CaF<sub>2</sub> (Fm-3m), F–H defect pair (F<sub>i</sub>–H<sub>i</sub>), q = 0, C3v
functional: RPBE at r2SCAN's lattice
H···F distance from the defect H atom to the nearest acceptor it points toward: 1.322 angstrom
length of the defect's F-H bond: 1.004 angstrom